[PBEsol] Mg₄ZnGa, (110)-oriented slab, ca. 12 Å thick: vacuum work function = 3.84 eV
[vdW-DF-C09] Nb₂IrSi₂ (space group #12), Bi substitutional on Si (next to 1 Ir, 7 Nb and 1 Si), 1 of 12 replaced: density of states within about 0.4 eV of the Fermi energy = 0.507 states/eV per atom
[BLYP+D3(BJ)] Bi₄S₃O₃ (space group #9): computed electronic band gap = 1.20 eV
[HSE06] CsLiI2 (space group P4/nmm): heat of formation = -1.58 eV atom⁻¹
[PET-OMat-S (machine-learned potential)] WMo₃Se₅Te₃ (space group #6), neutral W on the Te site (site 3 of 3), 24 atoms per supercell, pure elements as reference (remark: doubtful: it includes the strain energy of another functional's geometry): defect formation enthalpy ΔHf = 4.36 eV
[HSE06] theta-Al₂O₃, Re substitutional on Al (4-fold site), 12.5% Re substitution (remark: doubtful: two programs disagree under PBEsol): maximum atom-resolved spin moment = 1.125 Bohr magnetons
[r2SCAN] NbPd₅Si (space group #65): atomic volume = 15.3 Å3/atom
[MACE-MPA-0 (machine-learned potential)] Zn3HgSSe3 (space group Pm): Voigt–Reuss–Hill shear modulus = 21.42 GPa, VRH Young's modulus = 56.76 GPa, isotropic Poisson ratio (VRH) = 0.325, isotropic aggregate VP = 3.822 km/s, transverse elastic wave velocity in the polycrystal = 1.947 km/s, Debye temperature from elastic constants = 223.8 K
[HSE06+BSE] LuScC₃N₆ (space group #146) (remark: doubtful): lowest direct exciton binding energy = 0.763 eV, spectral position of the lowest-energy bright exciton = 3.838 eV, n at 589 nm including e–h interaction = 2.219
[PET-MAD-S 1.6+D3(BJ) (machine-learned potential)] Ag₂HgSnTe₄ (space group #121), Cd substitutional on Hg, 1 of 4 replaced: substitution energy = -0.71 eV
[TM] Ti₃Ni₄ (space group #148), Rh substitutional on Ni (14-fold site), 1 of 16 replaced: density of states within about 0.4 eV of the Fermi energy = 0.827 states/eV per atom
[MVS] IrSn4, (100) film, about 13 Å thick, with Pb for the outermost Sn (remark: doubtful): density of states within about 0.2 eV of the Fermi energy = 0.473 states/eV per atom
[r2SCAN] Co5Ga4Al (space group P4/mmm): atomic volume = 11.5 Å3/atom
[optB88-vdW] ScCd₃InO₆ (space group #160), neutral Sc vacancy defect, periodic cell with 44 atoms: total magnetization of the cell = 2.998 Bohr magnetons, maximum atom-resolved spin moment = 0.259 Bohr magnetons
[PET-OMat-S (machine-learned potential)] YCuP (space group #187), (11-20) surface plane, d_slab = 9.7 Å: surface energy σ = 1.44 J m-2
[PBEsol] GdPdAl (space group P-62m): atomic volume = 19.6 Å3/atom